Calculated properties

Task: estimate the rev-vdW-DF2 result for CH3CH2CHCH2 on Mo(110).
Answer: ΔZPE of adsorption -0.07 eV, Bader charge on the adsorbate (net) -0.80 e, ΔWF on adsorption, 1.12 nm² per adsorbate -0.63 eV and upper end of the adsorbate's harmonic vibrational spectrum 3006 1/cm